First-principles data

According to PET-MAD-S 1.6+D3(BJ) (machine-learned potential), NaH4N3C3O4 (P-1) (+2% uniaxial strain along [001]) has an elastic strain energy of 0.950 meV/atom and a uniaxial stress σ (positive in tension) of 1.561 GPa.
At the PBEsol level, Sb2PCl (P3m1) (at 3 GPa) (remark: doubtful) shows an average DOS within approximately ±0.4 eV of the Fermi level of 0.328 states/eV per atom.
At the PBEsol level, TaLiO3 (Cmcm, No. 63) (-3% biaxial strain in (100), no Poisson relaxation) shows a mean nearest-neighbor separation of 1.870 Å, a smallest first-neighbour distance of lithium of 1.858 Å and a longest Li–neighbour distance in the first coordination sphere of 2.028 Å.
According to HSE06@PBE, GeSi2N4 (Pm) (+2% biaxial strain in the (001) plane) has a calculated direct gap Eg,dir of 4.833 eV.
According to PBEsol, W3HfSe8 (P1, No. 1) has a calculated band gap of 0.0 eV.
At the PET-OMat-S (machine-learned potential) level, CrTi2Zr2N5 (Immm, No. 71) (uniaxial [100] strain of +3%) shows an elastic strain energy of 9.747 meV/atom and a uniaxial stress σ (positive in tension) of 9.861 GPa.
According to PBE+D3(BJ), hexagonal ZnSe has a calculated direct gap Eg,dir of 1.371 eV. As measured, it has a band gap of 2.8 eV (wurtzite, 0 K, direct).
According to PET-OMat-S+D3(BJ) (machine-learned potential), ZnCu2GeSe4 (I-4, No. 82) (remark: without LO-TO splitting) has an ω_max(Γ) of 256 cm^-1.
According to PBEsol, Cd3Zr (Pm-3m, No. 221) has a bulk modulus of 91 GPa.
At the PW91 level, a two-dimensional structure of PbSe (remark: without LO-TO splitting) shows an ω_max(Γ) of 169 cm^-1.
According to r2SCAN, Ni (Im-3m, No. 229) has an average DOS within approximately ±0.2 eV of the Fermi level of 1.675 states/eV per atom and a mean carrier speed at the Fermi energy of 3.197 10⁵ m/s.
According to PBEsol, Zn3CdSeTe3 (P3m1, No. 156) has an E_form of -0.4 eV per atom.
According to PBE, AlInYN3 (P3m1, No. 156) has a calculated direct gap Eg,dir of 1.884 eV.
At the PBEsol level, Fe3Mn (Pmm2, No. 25) shows a length of lattice vector a of 2.438 Å, a b lattice parameter of 3.857 Å, a c of 4.217 Å, a density of 9.315 g/cm³, a mean nearest-neighbor separation of 2.385 Å and a smallest first-neighbour distance of manganese of 2.386 Å.
At the PET-OMat-S (machine-learned potential) level, NbC (P6_3/mmc, No. 194) (under 10 GPa) shows an enthalpy difference with respect to the zincblende (ZB) structure of -462.1 meV/atom.
At the PBE level, a two-dimensional structure of PtSn2S2Se4 (strained +1.6% along both in-plane axes) shows an elastic strain energy of 5.431 meV/atom and an average in-plane stress (tensile positive) of 1.271 N/m.
At the PBEsol level, Ru2SrBaO6 (Imm2, No. 44) shows an average DOS within approximately ±0.2 eV of the Fermi level of 0.477 states/eV per atom, a spin polarization around the Fermi energy of -12.54 % and a maximum local spin moment of 0.919 Bohr magnetons.
At the PBEsol level, Na2TeO3 (Pma2, No. 28) (under uniaxial strain of +1.5% in the [100] direction, other dimensions fixed) shows an average electron effective mass of 1.00 m_0.
According to rev-vdW-DF2, SnZnO2 (P4mm, No. 99) (under 1.5 GPa) has an average electron effective mass of 0.50 m_0.
According to LDA, Ga3AlN4 (Pm) (Pm order with 38% unlike pairs) (remark: doubtful: it includes the strain energy of another functional's geometry) has an E_form of -1.0 eV per atom.
According to MACE-MPA-0 (machine-learned potential), Ag2CuAl (P3m1) has a min. optical phonon freq. at Γ (imag. as negative) of 54.72 cm^-1.
At the GW (G0W0@PBE) level, B2AsSb (P3m1, No. 156) shows a calculated direct gap Eg,dir of 1.677 eV.
According to LDA, a sheet of Bi2S3 has a calculated direct gap Eg,dir of 1.423 eV.
At the PBEsol level, layered α-AlLiO2 (uniaxial [0001] strain of +0.5%) shows a min. optical phonon freq. at Γ (imag. as negative) of 250.7 cm^-1.
According to PBEsol, Ga4B2N3Sb3 (Cm, No. 8) has a volume per atom of 16 A^3/atom.
According to PBEsol, HfGeZr2S8 (C222, No. 21) (remark: doubtful: it includes the strain energy of another functional's geometry) has an E_form of -1.1 eV per atom.
At the PBE+U level, MnSr3Ge5O14 (P321, No. 150) shows a maximum local spin moment of 4.610 Bohr magnetons.
At the MACE-MPA-0 (machine-learned potential) level, Fe4KCsAs4 (Cmmm, No. 65) shows a polycrystalline shear modulus in the Voigt-Reuss-Hill approximation of 27.40 GPa, a Hill-averaged Young's modulus of 71.02 GPa, a Poisson's ratio νH in the Hill approximation of 0.296, a polycrystalline longitudinal elastic wave velocity vl of 4.149 km/s, a polycrystalline shear wave velocity of 2.233 km/s and a θD from the mean sound velocity of 269.0 K.
At the PBE level, hexagonal GaN (under 6 GPa) shows a length of lattice vector a of 3.184 Å, a c of 5.187 Å, a density of 6.106 g/cm³, a mean nearest-neighbor separation of 1.947 Å, a smallest first-neighbour distance of gallium of 1.947 Å and a longest Ga–neighbour distance in the first coordination sphere of 1.954 Å. In the lab, GaN (wurtzite, P63mc) at ambient pressure shows a = 3.189, c = 5.186 Å (298 K) and a density of 6.15 g/cm³ (300 K).
According to revPBE, Fe2SSe (P21/m) has a total magnetic moment per atom of 0.0 μ_B/atom.
At the SCAN level, NaKGeF6 (F-43m, No. 216) shows an E_form of -2.9 eV per atom.
At the SevenNet-l3i5 (machine-learned potential) level, TaPb2ScO6 (Amm2, No. 38) shows a bulk modulus of 100 GPa.